Calculations on charge-compensated Er-doped tetragonal ZrO2 (P42/nmc) with Er on 6.25% of cation sites and vacancies on 1.56% of O sites (in-plane cell vectors of the polar phase's (001) plane scaled by +2% biaxial strain, own orientation of lowest energy, one special quasi-random Zr30Er2O63 cell) with r²SCAN (remark: not checked against measurements; the tetragonal cell is distorted, and is tetragonal only on average) yield a mean optical permittivity of 4.81.
Calculations on Ti-doped tetragonal ZrO2 (P42/nmc) with 6.25% of the cation sites substituted (in-plane cell vectors of the polar phase's (111) plane scaled by +1% biaxial strain, own orientation of lowest energy, one special quasi-random Zr30Ti2O64 cell) with GGA-PBEsol (remark: not checked against measurements; the tetragonal cell is distorted, and is tetragonal only on average) yield a mean optical permittivity of 5.61.
Calculations on tetragonal (P42/nmc) Hf0.25Zr0.75O2 with Y on 12.5% of the cation sites and compensating vacancies on 3.12% of the O sites (stress-free, one quasi-random Zr21Hf7Y4O62 cell) with r2SCAN+rVV10 (remark: not checked against measurements; the tetragonal cell is distorted, and is tetragonal only on average) yield a mean optical permittivity of 4.86.
Calculations on the tetragonal P42/nmc phase of Hf0.5Zr0.5O2 with 3.12% of the O sublattice left vacant without charge compensation (in-plane cell vectors of the polar phase's (111) plane scaled by 0% biaxial strain, own orientation of lowest energy, one special quasi-random Hf16Zr16O62 cell) with r²SCAN (remark: not checked against measurements) yield a mean optical permittivity of 5.32.
Calculations on charge-compensated Co-doped tetragonal Hf0.5Zr0.5O2 (P42/nmc) with Co on 9.38% of cation sites and vacancies on 4.69% of O sites (stress-free, Zr15Hf14Co3O61 SQS supercell, one configuration) with GGA-PBEsol (remark: not checked against measurements; the tetragonal cell is distorted, and is tetragonal only on average; the gap is narrow, which makes responses unsure) yield a mean optical permittivity of 5.40.
Calculations on ZrO2:Ga,Ta (12.5 and 12.5 cat%, respectively) in the monoclinic P21/c phase (stress-free, Zr24Ga4Ta4O64 SQS supercell, one configuration) with HSE (remark: not checked against measurements) yield a mean optical permittivity of 4.53.
With LDA, we obtain for P42/nmc tetragonal HfO2 containing 12.5% scandium and 12.5% niobium on the metal sites (stress-free, Hf24Sc4Nb4O64 SQS supercell, one configuration) (remark: not checked against measurements; the tetragonal cell is distorted, and is tetragonal only on average) a mean optical permittivity of 5.40.
Calculations on polar orthorhombic (Pca21) HfO2 with Ti on 12.5% of the cation sites (stress-free, one quasi-random Hf28Ti4O64 cell) with LDA (remark: not checked against measurements) yield a mean optical permittivity of 5.48.
With LDA, we obtain for monoclinic (P21/c) Hf0.5Zr0.5O2 with Y on 12.5% of the cation sites, Ti on 6.25% of the cation sites and compensating vacancies on 3.12% of the O sites (stress-free, one quasi-random Hf13Zr13Y4Ti2O62 cell) (remark: not checked against measurements) a mean optical permittivity of 5.06.
Calculations on ZrO2 in the polar orthorhombic Pca2_1 structure with Gd replacing 12.5% and Ti replacing 6.25% of the cations, charge-balanced by vacancies on 3.12% of the O sites (stress-free, Zr26Gd4Ti2O62 SQS supercell, one configuration) with LDA (remark: not checked against measurements; the polar phase is strongly distorted) yield a mean optical permittivity of 5.43.
With GGA-PBEsol, we obtain for m-Hf0.5Zr0.5O2 (space group P21/c) with substitutional Al at 6.25% and Y at 6.25% of cation sites plus charge-compensating vacancies at 3.12% of O sites (stress-free, Hf14Zr14Al2Y2O62 SQS supercell, one configuration) (remark: not checked against measurements) a mean optical permittivity of 4.91.
With GGA-PBEsol, we obtain for charge-compensated Ca-doped tetragonal ZrO2 (P42/nmc) with Ca on 3.12% of cation sites and vacancies on 1.56% of O sites (in-plane cell vectors of the polar phase's (111) plane scaled by -2% biaxial strain, own orientation of lowest energy, one special quasi-random Zr31CaO63 cell) (remark: not checked against measurements) a mean optical permittivity of 5.49.
Calculations on Pca2₁ ZrO2 with 12.5% Dy on cation sites, compensated by vacancies on 3.12% of O sites (stress-free, Zr28Dy4O62 SQS supercell, one configuration) with LDA (remark: not checked against measurements; a more distorted form of the stress-free polar phase is lower) yield a mean optical permittivity of 5.29.
Calculations on ZrO2:Gd,Nb (12.5 and 12.5 cat%, respectively) in the monoclinic P21/c phase (stress-free, Zr24Gd4Nb4O64 SQS supercell, one configuration) with LDA (remark: not checked against measurements) yield a mean optical permittivity of 5.45.
Calculations on polar orthorhombic (Pca21) ZrO2 with Gd on 12.5% of the cation sites, Si on 6.25% of the cation sites and compensating vacancies on 3.12% of the O sites (stress-free, one quasi-random Zr26Gd4Si2O62 cell) with r2SCAN+rVV10 (remark: not checked against measurements; the polar phase is strongly distorted) yield a mean optical permittivity of 4.79.
Calculations on charge-compensated Er-doped tetragonal ZrO2 (P42/nmc) with Er on 12.5% of cation sites and vacancies on 3.12% of O sites (stress-free, Zr28Er4O62 SQS supercell, one configuration) with HSE (remark: not checked against measurements) yield a mean optical permittivity of 4.60.
Calculations on HfO2:Ni (6.25 cat%) in the monoclinic P21/c phase with compensating V_O on 3.12% of sites (stress-free, Hf30Ni2O62 SQS supercell, one configuration) with LDA (remark: not checked against measurements; the gap is narrow, which makes responses unsure) yield a mean optical permittivity of 5.23.
With GGA-PBEsol, we obtain for tetragonal (P42/nmc) Hf0.5Zr0.5O2 (stress-free, one quasi-random Hf16Zr16O64 cell) (remark: not checked against measurements) a mean optical permittivity of 5.39.
Calculations on Sn:HfO2, tetragonal P42/nmc, 6.25% cation-site substitution with 1.56% O-site vacancies that are not charge-compensated (stress-free, Hf30Sn2O63 SQS supercell, one configuration) with GGA-PBEsol (remark: not checked against measurements; the tetragonal cell is distorted, and is tetragonal only on average) yield a mean optical permittivity of 5.23.
With GGA-PBEsol, we obtain for P42/nmc Hf0.5Zr0.5O2 containing 3.12 cation% La, 3.12 cation% Gd and compensating vacancies on 1.56% of O sites (stress-free, Hf15Zr15LaGdO63 SQS supercell, one configuration) (remark: not checked against measurements; the tetragonal cell is distorted, and is tetragonal only on average; the cell is held, and may deform if free) a mean optical permittivity of 5.29.
Calculations on Hf0.5Zr0.5O2:Sb (18.8 cat%) in the monoclinic P21/c phase with compensating V_O on 4.69% of sites (stress-free, Hf13Zr13Sb6O61 SQS supercell, one configuration) with GGA-PBEsol (remark: not checked against measurements) yield a mean optical permittivity of 5.48.
Calculations on m-ZrO2 (space group P21/c) with substitutional Ta at 12.5% of cation sites and N at 6.25% of anion sites (stress-free, Zr28Ta4O60N4 SQS supercell, one configuration) with LDA (remark: not checked against measurements) yield a mean optical permittivity of 5.67.
With r²SCAN, we obtain for Hf0.5Zr0.5O2:Ga,V (9.38 and 9.38 cat%, respectively) in the monoclinic P21/c phase (stress-free, Hf13Zr13Ga3V3O64 SQS supercell, one configuration) (remark: not checked against measurements) a mean optical permittivity of 4.91.
Calculations on P42/nmc tetragonal ZrO2 containing 12.5% scandium and 12.5% tantalum on the metal sites (stress-free, Zr24Sc4Ta4O64 SQS supercell, one configuration) with r²SCAN (remark: not checked against measurements; the tetragonal cell is distorted, and is tetragonal only on average) yield a mean optical permittivity of 5.02.
With LDA, we obtain for charge-compensated Ca-doped tetragonal Hf0.5Zr0.5O2 (P42/nmc) with Ca on 9.38% of cation sites and vacancies on 4.69% of O sites (stress-free, Zr15Hf14Ca3O61 SQS supercell, one configuration) (remark: not checked against measurements; the tetragonal cell is distorted, and is tetragonal only on average; nearer to cubic than to tetragonal) a mean optical permittivity of 5.15.
Calculations on tetragonal (P42/nmc) ZrO2 with Al on 9.38% of the cation sites and V on 9.38% of the cation sites (stress-free, one quasi-random Zr26Al3V3O64 cell) with r²SCAN (remark: not checked against measurements; the tetragonal cell is distorted, and is tetragonal only on average; the cell is held, and may deform if free) yield a mean optical permittivity of 5.08.
With r²SCAN, we obtain for the tetragonal (P42/nmc) phase of Hf0.5Zr0.5O2 with cation-site Al on 3.12% of cation sites and anion-site F on 1.56% of anion sites (stress-free, Zr16Hf15AlO63F SQS supercell, one configuration) (remark: not checked against measurements; the tetragonal cell is distorted, and is tetragonal only on average) a mean optical permittivity of 4.78.
Calculations on tetragonal (P42/nmc) ZrO2 with Sr on 3.12% of the cation sites and compensating vacancies on 1.56% of the O sites (clamped to the polar phase's (111) plane at +2% biaxial strain, in its own lowest orientation, one quasi-random Zr31SrO63 cell) with LDA (remark: not checked against measurements; the tetragonal cell is distorted, and is tetragonal only on average) yield a mean optical permittivity of 5.44.
Calculations on charge-compensated Ca-doped tetragonal HfO2 (P42/nmc) with Ca on 3.12% of cation sites and vacancies on 1.56% of O sites (in-plane cell vectors of the polar phase's (111) plane scaled by +1% biaxial strain, own orientation of lowest energy, one special quasi-random Hf31CaO63 cell) with r2SCAN+rVV10 (remark: not checked against measurements; the tetragonal cell is distorted, and is tetragonal only on average) yield a mean optical permittivity of 4.67.
Calculations on tetragonal (P42/nmc) Hf0.5Zr0.5O2 with Eu on 18.8% of the cation sites and compensating vacancies on 4.69% of the O sites (stress-free, one quasi-random Hf13Zr13Eu6O61 cell) with r²SCAN (remark: not checked against measurements; the tetragonal cell is distorted, and is tetragonal only on average; nearer to cubic than to tetragonal) yield a mean optical permittivity of 4.74.
Calculations on polar orthorhombic (Pca21) Hf0.5Zr0.5O2 with Ge on 3.12% of the cation sites (stress-free, one quasi-random Zr16Hf15GeO64 cell) with HSE (remark: not checked against measurements) yield a mean optical permittivity of 4.54.
With r2SCAN+rVV10, we obtain for ZrO2 in the polar orthorhombic Pca2_1 structure with La replacing 6.25% and Y replacing 6.25% of the cations, charge-balanced by vacancies on 3.12% of the O sites (stress-free, Zr28La2Y2O62 SQS supercell, one configuration) (remark: not checked against measurements; the polar phase is strongly distorted) a mean optical permittivity of 4.90.